Computed values

At the r2SCAN level, an In atom (bonded to 5 O; 3.99 Å from the defect) at interstitial H (charge -1; as a hydroxyl; nearest metals Zn at 2.7 Å, In at 2.8 Å, Ga at 2.8 Å, In at 3.0 Å and Zn at 3.1 Å) in low-density non-crystalline InGaZnO4 (mass density 5.24 g/cm³) (remark: such values missed their lab check, which had only other elements; a learned potential made the glass; metals trap two of the electrons, and in HSE06 such forms are almost never as stable as charge +1; includes a lasting rearrangement of the glass; the sign means little, as η is near 1) shows a ¹¹⁵In NMR quadrupolar coupling parameter C_Q of -185 MHz and an EFG tensor asymmetry of 0.99.